Calculated properties

According to PBEsol ΔSCF on r2SCAN+rVV10 geometries, a C atom (bonded to 2 H, N and C; C-N 1.47 Å, C-C 1.52 Å; one of 2 alike) of intact adsorbed SiH2(NEt2)2 on bare (010) surface of NiSi (space group Pnma, b < a and b < c) (coverage 0.44 per nm²) (remark: not checked against measurements; the thin slab distorts; the surface is metastable, as it has a lower form; a charge-transfer final state, so the main line may lie higher) has a core-level C 1s binding-energy shift (relative to C bonded to 2 H, N and C in gaseous SiH2(NEt2)2, after adding the adsorbate-free surface's work function) of -0.29 eV.